Calculations on RbAgPuSe₃ [No. 63] with r²SCAN+rVV10 yield an average volume per atom of 28 Å3/atom.